MgZn2SSe2 (I-4m2), +2% biaxial strain in the (100) plane / PET-OMAD-S (machine-learned potential) / energy relative to the unstrained cell: 6.132 meV/atom / mean in-plane stress, positive in tension: 2.159 GPa
Ta₃WCo₂ (Fmm2), +0.75% isotropic strain within the (001) plane / EAM (force field) / energy relative to the unstrained cell: 1.606 meV/atom / mean in-plane stress, positive in tension: 2.225 GPa
In₂Al₂SbAs₃ (P-4m2), uniaxial [001] strain of -0.75% / DFT-PBEsol / energy relative to the unstrained cell: 0.234 meV/atom / uniaxial stress, positive in tension: -0.368 GPa
gamma-tellurium dioxide, shear strain of +3% between the [010] and [001] directions / N12 / energy relative to the unstrained cell: 1.876 meV/atom / shear stress: 1.264 GPa